First-principles data

Within PET-OMAD-S (machine-learned potential), trigonal GeO₂ in P3₁21, no. 152 (under an applied pressure of 6 GPa) is found to have a H − H(P6222) of -199.0 meV/atom. Within PBE, alpha-quartz SiO₂ (under an applied pressure of 5 GPa) is found to have a H − H(P6222) of -37.74 meV/atom. Within optB88-vdW, alpha-cristobalite-type CO2 in P41212 (at 9 GPa) is found to have a H − H(P6222) of -318.3 meV/atom. SnO2 in P41212 (at 6 GPa) was studied in PET-OMAD-S (machine-learned potential), where its H − H(P6222) equals -820.5 meV/atom.